Formula & Space group & Functional & Result \\
\hline
Ba3Rh2Bi4 & C2/m, #12 & r2SCAN+rVV10 & Bader volume averaged over Ba sites 28.8 Å3; Bader volume averaged over Rh sites 23.1 Å3; Bader volume averaged over Bi sites 37.3 Å3 \\
NaGa(TeO3)2 & Pbca & DFT (r2SCAN) & c-axis electron effective mass 0.57 m0; electron effective mass along b 0.59 m0; effective mass of electrons along the crystallographic a axis 0.80 m0 \\